DFT results

With GGA-PBEsol, we obtain for a TaRhCoZn(100) slab in I-4m2 (6.0 Å thick layer) a surface energy γ of 2.7 J/m2.
Calculations on a BaAl2Sn2(100) slab in I4/mmm (9.3 Å thick layer) with r²SCAN (remark: doubtful: it includes the strain energy of another functional's geometry) yield a surface energy γ of 0.5 J/m2.
Calculations on a BaLaPd2Ga2(11-20) slab in P-3m1 (9.0 Å thick layer) with MACE-MPA-0 (machine-learned potential) yield a surface energy γ of 0.7 J/m2.
With r2SCAN+rVV10, we obtain for the (100) surface of NaAgIn2Te4 in I-42m (9.6 Å film) a surface energy γ of 0.6 J/m2.